Task: estimate the hybrid DFT (HSE06) result for TiSi3C4 (space group P3m1).
Answer: calculated smallest direct gap 2.175 eV

Task: estimate the DFT (PBEsol) result for the (001) surface plane of NbPS (space group Immm) (thickness t = 5.9 Å).
Answer: surface energy 1.6 J/m²

Q: What does hybrid DFT (HSE06) give for Pb substituting for Al in AlSb (space group P3m1) (1 in 18) (remark: doubtful)?
A: The net spin moment of the cell is 1 μB.

Q: What does DFT (PBEsol) give for a neutral vacancy on the Na sublattice (V(Na)) in NaSbO2 (space group C2/c) (32-atom host supercell, chemical potentials taken from the elemental phases)?
A: The defect formation energy is 3.1 eV.

Q: What does DFT (PBEsol) give for a neutral vacancy on the Nb sublattice (v(Nb)) (site 2 of 2) in Nb2WVO8 (space group Cmm2) (24-atom host supercell) (remark: not the ground state)?
A: The mean outward shift of the defect site's first shell of neighbours is 0.148 Å and the largest shift of a host atom is 0.355 Å.

Q: What does DFT (PBE) give for Mg9Zn2CdO12 (space group C2/m)?
A: The mean electron mass is 0.33 electron masses.

Q: What does DFT (PBEsol) give for A15 Nb3Pb (space group Pm-3n) (remark: doubtful)?
A: The density of states within about 0.4 eV of the Fermi level is 1.063 states/eV per atom.

Task: estimate the PBE0 result for K5CuSb2 (space group R-3m).
Answer: calculated band gap 2.2 eV